{"formula": "TiWB3", "sg": "Cmcm", "case": "(170) facet", "xc": "r2SCAN", "workfunction [eV]": 4.63}
{"formula": "YZn", "sg": "Cmcm", "case": "(010) facet", "xc": "r2SCAN", "workfunction [eV]": 3.08}
{"formula": "ScFe4Co3", "sg": "P4/mmm", "case": "(104) facet", "xc": "r2SCAN", "workfunction [eV]": 4.45}
{"formula": "LaIr2Ge2", "sg": "I4/mmm", "case": "(105) facet", "xc": "r2SCAN", "workfunction [eV]": 3.64}
{"formula": "YAlSi2", "sg": "P-3m1", "case": "(0001) facet", "xc": "r2SCAN", "workfunction [eV]": 4.25}
{"formula": "MgAg6Al2", "sg": "Immm", "case": "(013) facet", "xc": "r2SCAN", "workfunction [eV]": 4.45}
{"formula": "V3Re4Al", "sg": "I4/mmm", "case": "(100) facet", "xc": "r2SCAN", "workfunction [eV]": 4.94}
{"formula": "Ba2IrAu2", "sg": "Cmcm", "case": "(150) facet", "xc": "r2SCAN", "workfunction [eV]": 2.45}
{"formula": "HfTaSi", "sg": "I4/mmm", "case": "(001) facet", "xc": "r2SCAN", "workfunction [eV]": 3.23}
{"formula": "Y5Si3", "sg": "P63/mcm", "case": "(10-12) surface", "xc": "r2SCAN", "workfunction [eV]": 3.39, "experiment": "Y5Si3 (P63/mcm): work function 3.5 eV"}
{"formula": "ZrC53", "sg": "F-43m", "case": "(110) facet", "xc": "r2SCAN", "workfunction [eV]": 4.40}
{"formula": "TaS3", "sg": "P21/m", "case": "(101) facet", "xc": "r2SCAN+rVV10", "workfunction [eV]": 5.27}